DFT results

stannite SnCdAg₂Se₄, P incorporated on the Se sublattice (P(Se)), sublattice concentration 1/20
functional: r²SCAN+D3(BJ)-ATM
remark: doubtful: it includes the strain energy of another functional's geometry
substitution energy E_sub: 1.39 eV

orthorhombic PtTiSi (Pnma, No. 62), neutral vacant Pt site (Va(Pt)), 24-atom supercell, referenced to the pure elements
functional: r²SCAN+SOC
remark: doubtful: it includes the strain energy of another functional's geometry
ΔEf: 2.94 eV

MgTiPtPd (F-43m)
functional: TM
near-Fermi-level density of states (DOS, window half-width ≈ 0.4 eV): 0.766 states/eV per atom

tetragonal Zn₆S₂Se₃Te (P-4m2, No. 115), neutral vacant Se site (Va(Se)) (site 2 of 2), 24-atom supercell, referenced to the pure elements
functional: r²SCAN+D4+SOC
remark: doubtful: it includes the strain energy of another functional's geometry
ΔEf: 3.95 eV

trigonal AlIn₃N₄ (P3m1, No. 156), Sn incorporated on the In sublattice (Sn(In)) (site 1 of 6), sublattice concentration 1/18
functional: r²SCAN+rVV10
substitution energy E_sub: 0.45 eV

monoclinic PtPd₈CuFe (Cm, No. 8)
functional: EAM (force field)
volume per atom: 14.2 Å3/atom

monoclinic In₉Rh₂ (P2₁/c, No. 14), Co incorporated on the Rh sublattice (Co(Rh)), sublattice concentration 1/8
functional: HISS
near-Fermi-level density of states (DOS, window half-width ≈ 0.4 eV): 0.250 states/eV per atom

trigonal Mo₂Nb₂S₃Se₅ (P3m1, No. 156)
functional: rVV10
cell length a: 3.381 angstrom
c: 25.51 angstrom

orthorhombic WSSe (Pnnm, No. 58)
functional: rev-vdW-DF2
remark: doubtful
electron effective mass m*: 0.49 m_0

Ba2CaWO6 (Fm-3m), (110) surface, 5.9 Å film
functional: DFT-HSE06
ionization potential: 5.76 eV

cubic AlTl₂NaF₆ (Fm-3m, No. 225)
functional: DFT-HSE06
computed widest DOS gap near the Fermi level EF: 5.680 eV
computed E_gap (HOMO-LUMO): 5.680 eV

tetragonal CuNiRhTa (100) (I-4m2, No. 119), film 5.7 angstroms in thickness
functional: DFT-r2SCAN
γ_surf: 2.76 J/m2